Simulation summary

Calculations on tetragonal AlCo2Sc3 [P4/mmm] with r2SCAN yield a size of the Al NMR quadrupolar coupling CQ of 3.48 MHz and a highest-frequency Al NQR line of 1.05 MHz.
Calculations on CeRuAsO [P4/nmm] with r2SCAN yield a size of the As NMR quadrupolar coupling CQ of 33.1 MHz, a highest-frequency As NQR line of 16.6 MHz, a principal component of the electric field gradient at the oxygen site of 0.04 ×10²¹ V/m², an EFG asymmetry (O) of 0.00, a size of the O NMR quadrupolar coupling CQ of 0.026 MHz and a highest-frequency O NQR line of 0.008 MHz.
With r2SCAN, we obtain for trigonal FeIKO6 [P312] a size of the O NMR quadrupolar coupling CQ of 7.95 MHz and a highest-frequency O NQR line of 2.32 MHz.
Calculations on triclinic BaCu3H2O10V2 [P-1] with r²SCAN+U yield a size of the V NMR quadrupolar coupling CQ of 1.47 MHz, a highest-frequency V NQR line of 0.306 MHz, a principal component of the electric field gradient at the hydrogen site of 2.46 ×10²¹ V/m², an EFG asymmetry (H) of 0.01, a size of the H NMR quadrupolar coupling CQ of 0.170 MHz and a highest-frequency H NQR line of 0.128 MHz.
With r²SCAN+rVV10, we obtain for OsOBr2 [Immm] a size of the Br NMR quadrupolar coupling CQ of 333 MHz and a highest-frequency Br NQR line of 170 MHz.
Calculations on monoclinic K3LaSb2Te6 [C2/m] with r²SCAN+rVV10 yield a size of the Sb NMR quadrupolar coupling CQ of 21.9 MHz and a highest-frequency Sb NQR line of 6.55 MHz.
With r2SCAN, we obtain for monoclinic Mg2MnN4Nb [P2/m] a size of the Nb NMR quadrupolar coupling CQ of 72.4 MHz and a highest-frequency Nb NQR line of 12.0 MHz.
Calculations on Ca4Al6WO16 [I-43m] with r2SCAN yield a size of the Al NMR quadrupolar coupling CQ of 4.26 MHz, a highest-frequency Al NQR line of 1.28 MHz and a principal component of the electric field gradient at the tungsten site of 0.00 ×10²¹ V/m².
With r²SCAN+rVV10, we obtain for KNaPaTe3 [P21/m] a size of the Na NMR quadrupolar coupling CQ of 0.215 MHz and a highest-frequency Na NQR line of 0.117 MHz.
Calculations on monoclinic CrMoO8Sr4 [C2/m] with r²SCAN+U yield a size of the Mo NMR quadrupolar coupling CQ of 2.79 MHz and a highest-frequency Mo NQR line of 0.775 MHz.
With r2SCAN, we obtain for tetragonal GePZr4 [P4/mcc] a size of the Ge NMR quadrupolar coupling CQ of 62.7 MHz, a highest-frequency Ge NQR line of 10.5 MHz, a principal component of the electric field gradient at the phosphorus site of 7.57 ×10²¹ V/m² and an EFG asymmetry (P) of 0.00.
With r²SCAN+rVV10, we obtain for Cs3Sc2CrSe6 [C2/m] a size of the Cr NMR quadrupolar coupling CQ of 1.13 MHz and a highest-frequency Cr NQR line of 0.616 MHz.